Simulation summary

formula  symmetry  functional  lowest ω<sub>opt</sub>(Γ) (< 0 if imaginary) [cm^-1]
hexagonal lutetium lanthanum iridium boride (LuLaIr<sub>6</sub>B<sub>4</sub>)  P6/mmm  PET-OMat-S (machine-learned potential)  57.59